Calculated properties

reaction Rh(acac)(CO)2* → Rh(CH3C(O)CHC(CH2)O)(CO)2* + H* on Rh(111) precovered with 10.2 Si per nm², 1.57 nm² cell, acac: acetylacetonate / optB88-vdW//rev-vdW-DF2 (remark: the same calculation in rev-vdW-DF2 missed its lab check on clean surfaces' barriers; it binds differently on the clean surface) / energy of the transition state less that on the clean surface, both relative to the gas 0.88 eV
reaction Ti(N(CH3)2)4* → Ti(N(CH3)2)3* + N(CH3)2* on Si-terminated C54-TiSi2(111) precovered with 8.8 Cl per nm², A = 1.82 nm² / optB88-vdW//rev-vdW-DF2 (remark: the same calculation in rev-vdW-DF2 missed its lab check on clean surfaces' barriers; the surface itself rearranges; the layer rearranges into a higher form than its reference, and a lower one may exist; may include a further rebuilding of the surface; the clean surface was searched harder than the layer; only an estimate, as no saddle converged; it binds differently on the clean surface) / energy of the transition state less that on the clean surface, both relative to the gas 1.24 eV
reaction cyclo[C(CCH)CHCHCHCHCH]* → cyclo[C(CCH)CCHCHCHCH]* + H* on Mo(110) precovered with 10.7 O per nm², A = 1.12 nm² / optB88-vdW//rev-vdW-DF2 (remark: the same calculation in rev-vdW-DF2 missed its lab check on clean surfaces' barriers; the layer has a lower arrangement that the search missed; the layer rearranges into a higher form than its reference, and a lower one may exist) / energy of the transition state less that on the clean surface, both relative to the gas 2.07 eV
the reaction Ir(MeCp)(cod)* → Ir(cyclo[CCH2CH2CHCHCH2CH2CH])(MeCp)* + H* on Ir(111) precovered with 1.2 (MeCp) per nm², 1.61 nm² cell, cod: 1,5-cyclooctadiene / RPBE//rev-vdW-DF2 (remark: the barrier may be too high, as the path starts above the reactants' lowest state; it binds differently on the clean surface; the clean surface's value is doubtful) / energy of the transition state less that on the clean surface, both relative to the gas 0.90 eV
reaction Ru(chd)(CO)3* → Ru(cyclo[CH2CHCHCHCHCH])(CO)3* + H* on Ru(0001) precovered with 5.0 O per nm², 1.59 nm² cell, chd: 1,3-cyclohexadiene / rev-vdW-DF2 (remark: this method missed its lab check on clean surfaces' barriers; the barrier may be too high, as the path starts above the reactants' lowest state; it binds differently on the clean surface) / energy of the transition state less that on the clean surface, both relative to the gas 1.33 eV
reaction SiCH3* + H* → CH4* + Si* on Si-terminated tetragonal MoSi2(112) precovered with 14.5 O per nm², A = 1.24 nm² / r2SCAN+rVV10//rev-vdW-DF2 (remark: the same calculation in rev-vdW-DF2 missed its lab check on clean surfaces' barriers; the layer has a lower arrangement that the search missed; the surface itself rearranges; the layer rearranges into a higher form than its reference, and a lower one may exist; may include a further rebuilding of the surface) / energy of the transition state less that on the clean surface, both relative to the gas 0.59 eV
elementary step SiH2Cl2* → SiHCl2* + H* over Co/Si-terminated CoSi(100) with 20.5 Co adatoms per nm², A = 1.17 nm² / optB88-vdW//rev-vdW-DF2 (remark: the same calculation in rev-vdW-DF2 missed its lab check on clean surfaces' barriers; the saddle is mainly another motion than the bond's breaking; it binds differently on the clean surface; further bonds break past the saddle) / energy of the transition state less that on the clean surface, both relative to the gas 0.63 eV
reaction AlH3(N(CH3)3)* → AlH3* + N(CH3)3* on Al/Ni-terminated NiAl(110) precovered with 4.3 CO per nm², A = 0.94 nm² / r2SCAN+rVV10//rev-vdW-DF2 (remark: the same calculation in rev-vdW-DF2 missed its lab check on clean surfaces' barriers; the clean surface's value is doubtful) / energy of the transition state less that on the clean surface, both relative to the gas -0.03 eV